Calculated properties

According to PET-MAD-S 1.6+D3(BJ) (machine-learned potential), Cd7S5Se2 (space group #160) (+2% uniaxial strain along [1-100], other dimensions held) has a ΔE vs. the undeformed cell of 2.646 meV per atom and a stress along the uniaxial loading direction (positive for tension) of 1.651 GPa.